First-principles data

Q: What does HSE give for the (1 1 0) surface plane of tetragonal Fe<sub>5</sub>Pt<sub>2</sub>Pd<sub>2</sub>Ni intermetallic (space group P4mm) (thickness t = 7.5 Å)?
A: The work function Φ is 4.51 eV.

Q: What does r²SCAN give for Cu substituting for Zn in YZnGa (space group P63mc) (1 in 8)?
A: The density of states within about 0.4 eV of the Fermi energy is 0.269 states/eV per atom.

Q: What does HSE give for the (1 1 0) surface plane of cubic Ra<sub>2</sub>TlTaO<sub>6</sub> (radium thallium tantalum oxide) (space group Fm-3m) (thickness t = 6.0 Å)?
A: The nearest-neighbor distance averaged over all atoms is 2.148 angstrom, the z<sub>max</sub> − z<sub>min</sub> of the slab's atomic positions is 5.296 angstrom and the shortest nearest-neighbor distance is 1.827 angstrom.

Task: estimate the PET-MAD-S 1.6 (machine-learned potential) result for monoclinic FrCuAs (francium copper arsenide) (space group C2/m).
Answer: frequency of the lowest Γ-point optical mode (negative values denote imaginary frequencies) 33.31 cm^-1

Task: estimate the r²SCAN result for a platinum-on-rhodium substitution in cubic V<sub>7</sub>Rh intermetallic (space group Im-3m) (1 in every 4 substituted).
Answer: unit-cell edge length a 5.958 angstrom, avg. dopant–NN distance (8 neighbors) 2.610 angstrom and relative change in volume per atom 0.299 %

Task: estimate the GGA-PBEsol result for hexagonal Sc<sub>4</sub>GaAlN<sub>2</sub> (scandium gallium aluminum nitride) (space group P-6m2) (remark: without LO-TO splitting).
Answer: highest-frequency Γ mode without LO–TO splitting 474 cm^-1

Task: estimate the HSE result for the (11-20) surface of LaIrAs2 (space group R-3m) (8.1 Å film).
Answer: computed band gap 0.00 eV

Task: estimate the HSE result for orthorhombic Cd<sub>2</sub>TlRbK<sub>2</sub>Si<sub>2</sub>S<sub>8</sub> (space group P222) (remark: doubtful: the cell and its end members may not have kept one structure).
Answer: alloy formation enthalpy from the I222 parent compounds KTlCdSiS<sub>4</sub> and KRbCdSiS<sub>4</sub> 1.433 meV/atom

Q: What does HSE give for neutral antisite gold on the potassium sublattice in monoclinic Cs<sub>3</sub>KAu<sub>2</sub>P<sub>2</sub> (cesium potassium gold phosphide) (space group Pm) (32-atom simulation cell, with respect to the elemental phases) (remark: doubtful: it includes the strain energy of another functional's geometry)?
A: The formation enthalpy is 1.08 eV.

Task: estimate the r²SCAN result for neutral antisite gallium on the barium sublattice in orthorhombic Ba<sub>2</sub>Pt<sub>4</sub>Ga<sub>3</sub>Sb (barium platinum gallium antimonide) (space group C222) (supercell size: 30 atoms).
Answer: mean outward relaxation of the nearest neighbours around the defect -0.039 angstrom and maximum host-atom displacement 0.189 angstrom

Task: estimate the PET-OMat-S (machine-learned potential) result for the (101) surface of RhSn2 (space group I4/mcm) (10.6 Å film).
Answer: surface formation energy 0.80 J/m2

Task: estimate the GFN1-xTB (tight binding) result for monoclinic Sn<sub>3</sub>Si<sub>2</sub>CGe<sub>4</sub> (space group C2).
Answer: mean atomic volume 22.2 Å³/atom

Task: estimate the r²SCAN result for a germanium-on-antimony substitution (site 2 of 4) in rhombohedral ordered Sb<sub>2</sub>Se<sub>0.5</sub>Te<sub>2.5</sub> (space group R3m) (1 in every 16 substituted).
Answer: computed widest band gap in the vicinity of the Fermi level 0.364 eV and computed energy gap between occupied and unoccupied states 0.000 eV

Task: estimate the HSE result for a cadmium-on-indium substitution in cubic HfPdAgIn intermetallic (space group F-43m) (1 in every 8 substituted).
Answer: density of states within about 0.4 eV of the Fermi energy 0.342 states/eV per atom

Task: estimate the HSE result for C substituting for B in CaPt3B (space group P-6m2) (1 in 6).
Answer: density of states within about 0.4 eV of the Fermi energy 0.174 states/eV per atom

Q: What does HSE give for rhombohedral SrLa<sub>3</sub>MgIn<sub>3</sub> intermetallic (space group R3m) (remark: doubtful: it includes the strain energy of another functional's geometry)?
A: The enthalpy of formation is -0.50 eV/atom.

Q: What does r2SCAN+D3(BJ)-ATM give for triclinic LaCu<sub>2</sub>Zn<sub>10</sub> intermetallic (space group P-1)?
A: The density of states within about 0.4 eV of the Fermi energy is 0.317 states/eV per atom.

Q: What does r2SCAN+D3(BJ)-ATM give for a free-standing 2D crystal of rhombohedral Y<sub>2</sub>CBr<sub>2</sub> (space group R-3m) (layer count 1)?
A: The cleavage energy is 0.20 J/m2.

Task: estimate the GGA-PBEsol result for a (11-20) film of RuAgCu2 (about 8 Å thick) (remark: doubtful).
Answer: largest single-site spin moment (m<sub>max</sub>) 0.319 Bohr magnetons

Task: estimate the r²SCAN result for a (10-10) film of Rb2NaRhBr6 (about 13 Å thick (on the ordered crystal's own axes), with K for the outermost Rb).
Answer: computed lowest direct band-gap energy E<sub>dir</sub> 1.917 eV

Task: estimate the r2SCAN+D3(BJ)-ATM result for a gold-on-lithium substitution in cubic Li<sub>3</sub>SrTa<sub>4</sub>O<sub>12</sub> (lithium strontium tantalum oxide) (space group Im-3) (1 in every 6 substituted).
Answer: density of states within about 0.4 eV of the Fermi energy 0.143 states/eV per atom

Q: What does MS-PBEl give for an iridium-on-rhodium substitution in hexagonal Sc<sub>3</sub>Rh<sub>2</sub>In<sub>3</sub> intermetallic (space group P-62m) (1 in every 6 substituted) (remark: doubtful: it includes the strain energy of another functional's geometry)?
A: The substitution energy is 0.16 eV.

Q: What does GGA-PBEsol give for a neutral yttrium vacancy (14-fold site) in monoclinic Y<sub>4</sub>C<sub>2</sub>Te (space group P2<sub>1</sub>/m) (28-atom simulation cell, with respect to the elemental phases)?
A: The formation enthalpy is 2.69 eV.

Q: What does r²SCAN give for an indium-on-tin substitution in hexagonal Cu<sub>3</sub>Sn<sub>2</sub>Bi intermetallic (space group P6<sub>3</sub>/mmc) (1 in every 12 substituted)?
A: The substitution energy is -0.11 eV.

Task: estimate the r²SCAN result for monoclinic ordered PbS<sub>0.625</sub>Se<sub>0.375</sub> (space group Cm).
Answer: enthalpy of formation -0.68 eV/atom

Q: What does DFT-LDA give for a neutral Si vacancy (site 4 of 5) in Pt2Ni6Ge3Si5 (space group Pm) (32-atom cell)?
A: The density of states within about 0.4 eV of the Fermi energy is 0.331 states/eV per atom.

Task: estimate the r2SCAN+rVV10 result for a gold-on-silver substitution (10-fold site) in monoclinic Ag<sub>3</sub>Te<sub>2</sub> (silver telluride) (space group P2) (1 in every 18 substituted).
Answer: density of states within about 0.4 eV of the Fermi energy 0.468 states/eV per atom

Q: What does HSE give for the (1 1 0) surface plane of cubic WRuGe<sub>2</sub> (tungsten ruthenium germanide) (space group Fm-3m) (thickness t = 6.5 Å)?
A: The density of states within about 0.2 eV of the Fermi energy is 0.697 states/eV per atom.

Task: estimate the r²SCAN result for a neutral oxygen vacancy (site 1 of 3) in monoclinic Na<sub>4</sub>FeO<sub>3</sub> (sodium iron oxide) (space group Cc) (supercell size: 32 atoms).
Answer: total magnetic moment per cell 16 Bohr magnetons and largest single-site spin moment (m<sub>max</sub>) 3.328 Bohr magnetons

Task: estimate the HSE result for Sc3In2GaN6 (space group P-3m1).
Answer: computed widest band gap in the vicinity of the Fermi level 1.692 eV and computed energy gap between occupied and unoccupied states 1.692 eV

Task: estimate the HSE result for the (10-10) surface plane of rhombohedral Y<sub>4</sub>PdAg<sub>2</sub>Ga intermetallic (space group R-3m) (thickness t = 4.3 Å).
Answer: work function Φ 3.06 eV

Q: What does GGA-PBEsol give for a neutral Mn vacancy in MnIn2SnO6 (space group R3) (40-atom cell)?
A: The mean outward relaxation of the nearest neighbours around the defect is 0.100 angstrom and the maximum host-atom displacement is 0.170 angstrom.